Calculated properties

InAlN2 (indium aluminum nitride) (I-42d, no. 122), (110) facet, 5.0 Å thick layer by PBE0@PBE => CBM depth below vacuum 3.9 eV
2H-silicon carbide, (10-10) facet, 8.0-Å-thick slab passivated with hydrogen by DFT (PBEsol) => CBM depth below vacuum 2.2 eV
3R-molybdenum diselenide (R3m, no. 160), isolated sheet, 2 layers thick by HSE06@PBE (remark: doubtful) => CBM depth below vacuum 3.5 eV
YAuGe (P63mc), (11-20) surface, 8.9 Å film by DFT (PBE) => CBM depth below vacuum 3.8 eV
InAlPSb (P3m1, no. 156), (11-20) facet, 8.5 Å thick layer by DFT (PBEsol) => CBM depth below vacuum 4.1 eV
zinc tungstate (ZnWO4) (P2/c, no. 13), (001) facet, 5.0 Å thick layer by PW91 => CBM depth below vacuum 3.9 eV
Sb2SSeTe (P21/m), (010) surface, 4.1 Å film by HSEsol => CBM depth below vacuum 3.5 eV
HfSi4C5 (I-4), (100) surface, 7.1 Å film by MS2 => CBM depth below vacuum 5.0 eV